surface reaction SiCl(ads) + H(ads) → HCl(ads) + Si(ads) on Ni-terminated δ-Ni2Si(100) (lattice parameters b < a < c) by harmonic transition-state theory on rev-vdW-DF2 (remark: this method missed its lab check on barriers) => log10 of the forward rate coefficient in s⁻¹ per surface site at 200 °C, for unit coverages of the reactants 0.1, log10 of the forward rate coefficient in s⁻¹ per surface site at 300 °C, for unit coverages of the reactants 2.3, log10 of the forward rate coefficient in s⁻¹ per surface site at 400 °C, for unit coverages of the reactants 3.9